First-principles data

Formula  Space group  Case  Method  Remark  Result  observed
BaNi2Ti2O7  I4/mmm  -  DFT (r2SCAN)  not the ground state  density 5.744 g/cm³; mean distance to the nearest neighbour 2.056 Å; lattice constant a 4.025 Å; lattice constant c 16.50 Å; mean distance from the Ti site to its 6 nearest neighbours 1.992 Å  -
Ba2PtH4  #139  -  DFT (r2SCAN)  -  density 6.438 g/cm³; mean distance to the nearest neighbour 2.201 Å; lattice constant a 4.099 Å; lattice constant c 14.55 Å; mean distance from the Ba site to its 8 nearest neighbours 2.765 Å  -
Sn3S5Te  #157  -  r2SCAN+rVV10  -  density 4.748 g/cm³; mean distance to the nearest neighbour 2.597 Å; lattice constant a 6.470 Å; lattice constant c 6.213 Å; mean distance from the Sn site to its 6 nearest neighbours 2.637 Å  -
Ti3C2  #160  -  DFT (PBEsol)  -  density 4.710 g/cm³; mean distance to the nearest neighbour 2.080 Å; lattice constant a 3.064 Å; lattice constant c 21.80 Å; mean distance from the Ti site to its first shell of neighbours 2.120 Å  -
Cd4Cu4S7Se  P3m1  -  DFT (r2SCAN)  -  density 4.901 g/cm³; mean distance to the nearest neighbour 2.353 Å; lattice constant a 3.877 Å; lattice constant c 26.22 Å; mean distance from the Cu site to its 4 nearest neighbours 2.305 Å  -
Cd2ZnF6  #164  -  DFT (r2SCAN)  -  density 6.515 g/cm³; mean distance to the nearest neighbour 2.103 Å; lattice constant a 5.789 Å; lattice constant c 3.549 Å; mean distance from the Cd site to its 12 nearest neighbours 2.610 Å  -
Ir7In  Fm-3m  -  DFT (r2SCAN)  -  density 20.57 g/cm³; mean distance to the nearest neighbour 2.752 Å; lattice constant a 7.783 Å; mean distance from the Ir site to its 12 nearest neighbours 2.752 Å  -
ZnGaSbS  #8  -  DFT (r2SCAN)  -  density 4.909 g/cm³; mean distance to the nearest neighbour 2.435 Å; mean distance from Sb to its 4 nearest neighbours 2.578 Å  -
Y4O4IBr3  #8  -  r2SCAN+D3(BJ)  -  density 5.019 g/cm³; mean distance to the nearest neighbour 2.498 Å; lattice constant a 20.50 Å; lattice constant b 3.843 Å; lattice constant c 6.641 Å; β of the conventional cell 96.05 °  -
Mg2Hf2As3P  Pm  -  DFT (r2SCAN)  -  density 6.843 g/cm³; mean distance to the nearest neighbour 2.688 Å; lattice constant a 6.613 Å; lattice constant b 3.816 Å; lattice constant c 6.729 Å; β of the conventional cell 109.1 °  -
Au5Al  #123  -  DFT (r2SCAN)  -  density 16.43 g/cm³; mean distance to the nearest neighbour 2.794 Å; lattice constant a 3.379 Å; lattice constant c 8.954 Å; mean distance from the Au site to its 12 nearest neighbours 2.950 Å  -
Ta2Mo3  #69  -  DFT (r2SCAN)  -  density 13.07 g/cm³; mean distance to the nearest neighbour 2.718 Å; lattice constant a 3.183 Å; lattice constant b 4.607 Å; lattice constant c 22.51 Å; mean distance from the Mo site to its 8 nearest neighbours 2.756 Å  -
InGaAl3As5  #44  -  DFT (r2SCAN)  -  density 4.450 g/cm³; mean distance to the nearest neighbour 2.478 Å; lattice constant a 4.072 Å; lattice constant b 4.072 Å; lattice constant c 28.81 Å; mean distance from the As site to its 4 nearest neighbours 2.495 Å  -
Na2YAsO4  #10  -  DFT (r2SCAN)  -  density 4.396 g/cm³; mean distance to the nearest neighbour 2.276 Å; lattice constant a 5.694 Å; lattice constant b 3.321 Å; lattice constant c 5.786 Å; β of the conventional cell 109.0 °  -
KRb3Li2Bi2  #6  -  hybrid DFT (HSE06)  -  density 3.716 g/cm³; mean distance to the nearest neighbour 3.254 Å; lattice constant a 7.018 Å; lattice constant b 6.561 Å; lattice constant c 7.239 Å; β of the conventional cell 102.8 °  -
Al4AsN3  P3m1  -  DFT (PBEsol)  -  density 3.522 g/cm³; mean distance to the nearest neighbour 1.960 Å; lattice constant a 3.051 Å; lattice constant c 13.15 Å; mean distance from the N site to its 4 nearest neighbours 1.879 Å  -
Ba4YLu3O10  #5  -  hybrid DFT (HSE06)  -  density 6.768 g/cm³; mean distance to the nearest neighbour 2.252 Å; lattice constant a 17.70 Å; lattice constant b 6.176 Å; lattice constant c 6.365 Å; β of the conventional cell 111.1 °  -
CoPt4  #87  -  DFT (r2SCAN)  -  density 19.00 g/cm³; mean distance to the nearest neighbour 2.718 Å; lattice constant a 6.136 Å; lattice constant c 3.897 Å; mean distance from the Co site to its 12 nearest neighbours 2.741 Å  -
K4Na3AgO4  #121  -  DFT (r2SCAN)  -  density 3.337 g/cm³; mean distance to the nearest neighbour 2.470 Å; lattice constant a 5.585 Å; lattice constant c 12.67 Å; mean distance from Na to its 4 nearest neighbours 2.375 Å; mean distance from Ag to its 4 nearest neighbours 2.433 Å  -
Hf2IClBr4  #6  -  r2SCAN+D3(BJ)  -  density 5.471 g/cm³; mean distance to the nearest neighbour 2.647 Å; lattice constant a 6.770 Å; lattice constant b 6.178 Å; lattice constant c 6.869 Å; β of the conventional cell 117.6 °  -
Li2MgZnAs2  #115  superlattice with 2/2 periodicity  DFT (r2SCAN)  -  density 3.834 g/cm³; mean distance to the nearest neighbour 2.602 Å; lattice constant a 4.269 Å; lattice constant c 12.05 Å; mean distance from Mg to its 4 nearest neighbours 2.641 Å; mean distance from Zn to its 4 nearest neighbours 2.584 Å  -
LaPt2Sn  R-3m  -  DFT (r2SCAN)  -  density 11.83 g/cm³; mean distance to the nearest neighbour 2.830 Å; lattice constant a 4.567 Å; lattice constant c 15.10 Å; mean distance from the Sn site to its 6 nearest neighbours 2.717 Å  -
Be2Ti  #191  -  DFT (r2SCAN)  -  density 3.211 g/cm³; mean distance to the nearest neighbour 2.283 Å; lattice constant a 3.701 Å; lattice constant c 2.872 Å; mean distance from the Ti site to its 12 nearest neighbours 2.575 Å  Be2Ti (Fd-3m): density 3.23 g/cm³
rock salt TaC  #225  ε_biax = +0.8% in the (110) plane  DFT (r2SCAN)  -  density 14.27 g/cm³; mean distance to the nearest neighbour 2.234 Å; shortest distance from C to its first shell of neighbours 2.234 Å; longest distance from C to its first shell of neighbours 2.249 Å; strain normal to the (110) plane -0.543 %  unstrained TaC (fcc, Fm-3m): density 14.5 g/cm³